First-principles data

We ran TASK on Al1 In7 P8 (F$\bar{4}$3m) and found that its CBM effective mass is 0.14 m_e.
We ran revPBE0 on Au1 La2 Li1 O2 Se2 (P$\bar{4}$m2) (biaxial ε$_∥$ = +2.4%, (001) plane) and found that its calculated energy band gap is 2.8 eV.
We ran PBEsol on In4 N1 P1 Sb2 (Amm2) (remark: without LO-TO splitting) and found that its highest optical phonon frequency at Γ is 418 cm^-1.
We ran PET-MAD-S 1.6 (machine-learned potential) on As3 B1 In3 Sb1 (Pm) and found that its ΔE$_f$ is 0.0 eV/atom.
We ran r²SCAN+rVV10 on Heusler TaCo$_2$Al and found that its net magnetization is 0.5 μB per atom. In experiments on TaCo2Al (Fm-3m), the saturation moment per atom is 0.375 μB (L2_1).
We ran BEEF-vdW on As1 Cd1 Sb1 Sn1 (R3m) and found that its mean atomic volume is 34 Å3/atom.
We ran PBEsol on Ir1 Rh2 Sb1 (I4/mmm) (lattice fixed to that of Rh$_2$CoSb) and found that its minimum optical phonon frequency ω$_{min}$ at the Γ point (imaginary modes negative) is 160.1 cm^-1.
When Ca1 H2 Mg1 N2 (Pnnm) is calculated with PBEsol, the CBM effective mass is 0.27 m_e.
We ran HSE06 on La2PtAg (P4/mmm) and found that its average DOS within approximately ±0.2 eV of the Fermi level is 0.868 states/eV per atom and its mean Fermi speed is 5.131 10⁵ m/s.
When rhombohedral perovskite BiAlO$_3$ is calculated with r²SCAN+D3(BJ)-ATM (remark: without LO-TO splitting), the highest optical phonon frequency at Γ is 750 cm^-1.
We ran WC on Ir1 La1 Sc1 Sr2 (P4/mmm) and found that its average DOS within approximately ±0.2 eV of the Fermi level is 1.425 states/eV per atom.
When Zr6GaSi (Pm-3) is calculated with SG4, the mean atomic volume is 20 Å3/atom.
We ran PBEsol on Co1 Mn3 Si4 Tb2 (C222) and found that its average DOS within approximately ±0.4 eV of the Fermi level is 1.798 states/eV per atom, its spin polarization around the Fermi energy is -70.49 %, its highest phonon frequency at q = 0 for the cell used in the calculation is 432.1 cm^-1, its largest local spin magnetic moment μ$_{spin}$ is 5.938 μB and its mixing energy relative to TbMn$_2$Si$_2$ and TbCo$_2$Si$_2$ in the I4/mmm structure is 21.89 meV/atom.
We ran SOGGA on Ag1 Li1 Mg1 Se4 Ti1 (I$\bar{4}$) and found that its Θ$_D$ (elastic) is 165.5 K.
We ran LDA on Mg2 O3 Zn1 (I4/mmm) ([001] axis strained uniaxially by -0.8%) and found that its calculated E$_g$ (direct) is 3.447 eV.
When WMoGe4 (C2/m) is calculated with PET-OMat-S (machine-learned potential), the ΔE$_f$ is 0.0 eV/atom.
We ran PBEsol on Ag4Ni (Fmmm) and found that its mean atomic volume is 15 Å3/atom.
When KNa2TlBrCl3 (Pm) is calculated with CAM-B3LYP, the calculated energy band gap is 7.2 eV.
We ran PBEsol on Mo1 V1 (P4/nmm) (4:4 superlattice) and found that its electrical resistivity at 300 K is 11 uOhm cm.
We ran PBEsol on Ba2 O3 Zn1 (Immm) and found that its minimum optical phonon frequency ω$_{min}$ at the Γ point (imaginary modes negative) is -114.8 cm^-1.
We ran PBEsol on Ca3 In2 Mg3 (P$\bar{6}$2m) (remark: doubtful) and found that its average DOS within approximately ±0.2 eV of the Fermi level is 0.556 states/eV per atom.
We ran PBEsol on Ag2 S1 Sc2 Se3 (C2) and found that its ΔE$_f$ is -1.0 eV/atom.
We ran r²SCAN on Ge1 O8 Si1 Zn4 (F$\bar{4}$3m) and found that its minimum optical phonon frequency ω$_{min}$ at the Γ point (imaginary modes negative) is 98.32 cm^-1, its ε$_∞$ (isotropic average) is 3.872, its long-wavelength refractive index n$_∞$ averaged over polarisation directions is 1.968 and its birefringence n$_∥$ − n$_⊥$ relative to the optic axis is 0.000.
When In3 La1 Sc2 (P4/mmm) is calculated with PET-OMat-S (machine-learned potential) (remark: without LO-TO splitting), the highest optical phonon frequency at Γ is 183 cm^-1.
We ran PET-OMAD-S (machine-learned potential) on Ir1 Mg1 Zn1 (I4mm) and found that its bulk modulus B$_0$ is 113 GPa.
When B3 Ir2 (P6$_3$/mmc) is calculated with PBEsol, the mean atomic volume is 10 Å3/atom.
We ran PBEsol on RbAgTe (P-6m2) (remark: without LO-TO splitting) and found that its highest optical phonon frequency at Γ is 148 cm^-1.
When Al2 C1 S1 (P$\bar{4}$m2) is calculated with LDA, the ΔE$_f$ is -0.6 eV/atom.
When Br3 Hg2 I1 (Cm) (external pressure of 2 GPa) is calculated with rVV10, the minimum optical phonon frequency ω$_{min}$ at the Γ point (imaginary modes negative) is 20.25 cm^-1.
We ran PBEsol on Ge1 Si3 Zr8 (P422) and found that its ΔE$_f$ is -0.8 eV/atom.
When C6 Mo1 Nb2 Ta1 Ti2 (C2) is calculated with PBEsol (remark: doubtful: it relaxed to a cell whose proportions differ from the given one's by over 8%), the average DOS within approximately ±0.4 eV of the Fermi level is 0.342 states/eV per atom, the Voigt–Reuss–Hill shear modulus is 217.4 GPa, the Hill-averaged Young's modulus is 530.0 GPa, the highest phonon frequency at q = 0 for the cell used in the calculation is 716.5 cm^-1, the mixing energy relative to TiTaNbC$_3$ and TiMoNbC$_3$ in the Imm2 structure is -2.467 meV/atom and the ν (Hill average) is 0.218.
When La2 Sb1 Se1 (C2/m) is calculated with PBEsol, the average DOS within approximately ±0.4 eV of the Fermi level is 0.461 states/eV per atom.